Calculated properties

At the DFT (r2SCAN) level, interstitial B at the coincidence interface of tetragonal MoSi2(110) with TiN(001) (lowest-energy site, one solute atom per 1.06 nm², 6:12 surface unit cell match, twist angle 1.7°, TiN strain 2.7% and -3.8%) (remark: an idealized interface, with no sites tried inside the TiN) shows a nearest N neighbour distance from the B solute of 1.45 Å, a Bader charge on the B solute atom of -0.67 e and a site volume of the B solute from Voronoi tessellation of 9.4 Å3.